Computed values

WS2 (P63/mmc), at 3 GPa / rev-vdW-DF2 / enthalpy with the R3m phase taken as zero: 0.00 meV/atom
indium monotelluride (P63/mmc), under 1.5 GPa / PBE+D3(BJ) / enthalpy with the R3m phase taken as zero: 5.04 meV/atom
zinc silicon nitride (P21/c), under 5 GPa / DFT (LDA) / enthalpy with the R3m phase taken as zero: -186.2 meV/atom